Cr₂La₂SrO₇ in #139 by r²SCAN+U shifted to the HSE06 gap -> photon energy at which the direct absorption coefficient reaches 1 μm⁻¹ 4.19 eV, calculated absorption onset relative to the band gap 0.75 eV, photon energy at which the direct absorption coefficient reaches 10 μm⁻¹ 4.86 eV, optical absorption coefficient for vertical transitions at a wavelength of 589 nm 0.00 per μm, ideal solar conversion efficiency of a 0.5 micron thick PV cell without phonon-assisted absorption 0.1 %